Simulation summary

[one-shot HSE06 on r²SCAN+rVV10 orbitals and geometries] free-standing (100) film of 6 cation layers cut from body-centred tetragonal (P42/mnm) ZnO, orientation referred to a 5.5 Å × 5.5 Å × 3.3 Å cell, 2×1 periodic cell, after adsorption of 2 H₂O per 36 Å² on each face (remark: not checked against measurements): 0 K formation energy E_form relative to wurtzite bulk (P63mc) and H₂O(g) = 26.7 meV per cation, ΔE of the parent bulk phase versus wurtzite (P63mc) = 50.7 meV per cation